1. rhombohedral B₃PO₃ (R3): DFT-r2SCAN net magnetization 0.0 Bohr magnetons per atom
2. laitakarite (Bi₄Se₃) (R3̄m): DFT-PBE net magnetization 0.0 Bohr magnetons per atom
3. trigonal OsCrBa₂O₆ (P3̄m1): r²SCAN+U net magnetization 0.0 Bohr magnetons per atom
4. NaW2O6 (P4/m): r²SCAN+U (remark: the magnetic order is undecided) net magnetization 0.0 Bohr magnetons per atom
5. trigonal LiAlTe₂ (lithium aluminum telluride) (P3m1): DFT-r2SCAN net magnetization 0.0 Bohr magnetons per atom
6. BeHBO3 (P1): r²SCAN0 net magnetization 0.0 Bohr magnetons per atom
7. monoclinic CuTe (copper monotelluride) (P2₁/c): r²SCAN+rVV10 net magnetization 0.0 Bohr magnetons per atom
8. Sr2MnCrO6 (Cmc21): r²SCAN+U net magnetization 0.1 Bohr magnetons per atom
9. wurtzite zinc telluride (P6₃mc): DFT-PBE net magnetization 0.0 Bohr magnetons per atom
10. tetragonal AlBe₂F₇ (I4/mmm): DFT-r2SCAN net magnetization 0.0 Bohr magnetons per atom
11. orthorhombic Co₂LuB₆ (Immm): DFT-r2SCAN net magnetization 0.0 Bohr magnetons per atom
12. orthorhombic PtLuSi (Pnma): DFT-r2SCAN net magnetization 0.0 Bohr magnetons per atom
13. rhombohedral Al₂Cs₃F₉ (R3m): DFT-r2SCAN net magnetization 0.0 Bohr magnetons per atom
14. tetragonal MoTaLiO₆ (P4₂nm): r²SCAN+rVV10 net magnetization 0.0 Bohr magnetons per atom
15. monoclinic CuKF₅ (P2₁): DFT-r2SCAN net magnetization 0.0 Bohr magnetons per atom
16. monoclinic ThBaBr₆ (C2/m): r²SCAN+rVV10 net magnetization 0.0 Bohr magnetons per atom
17. AgF2 (I-4m2): DFT-r2SCAN net magnetization 0.0 Bohr magnetons per atom
18. trigonal Al₂Zn₂S₅ (P3m1): r²SCAN+rVV10 net magnetization 0.0 Bohr magnetons per atom
19. K2WTcO6 (R-3m): DFT-r2SCAN net magnetization 0.0 Bohr magnetons per atom
20. tetragonal Mn₅GeTe₃ (P4/nmm): r²SCAN+rVV10 net magnetization 0.0 Bohr magnetons per atom
21. Ba2SeF2 (P-3m1): r²SCAN+rVV10 net magnetization 0.0 Bohr magnetons per atom
22. cubic CaLiSb (F4̄3m): DFT-HSE06 net magnetization 0.0 Bohr magnetons per atom
23. monoclinic In₅TlSe₈ (C2/m): r²SCAN+rVV10 net magnetization 0.0 Bohr magnetons per atom
24. trigonal Fe₃KSiO₇ (P312): DFT-r2SCAN net magnetization 0.0 Bohr magnetons per atom
25. KTcCuH9 (Amm2): DFT-r2SCAN net magnetization 0.0 Bohr magnetons per atom
26. trigonal CrAgK₂Cl₆ (P3̄m1): r²SCAN+U+rVV10 net magnetization 0.0 Bohr magnetons per atom
27. orthorhombic NaB₂F₇ (P2₁2₁2): DFT-PBE net magnetization 0.0 Bohr magnetons per atom
28. orthorhombic Fe₄YSi₂ (Pnnm): DFT-r2SCAN net magnetization 1.3 Bohr magnetons per atom
29. orthorhombic FeMgRbF₆ (Ima2): r²SCAN+U net magnetization 0.0 Bohr magnetons per atom
30. monoclinic LaNa₃Br₆ (C2): r²SCAN+rVV10 net magnetization 0.0 Bohr magnetons per atom
31. hexagonal Mo₂FeO₇ (P6₃/m): r²SCAN+U net magnetization 0.0 Bohr magnetons per atom
32. cubic Al₆Rh₇Sc₄ (Im3̄m): DFT-r2SCAN net magnetization 0.0 Bohr magnetons per atom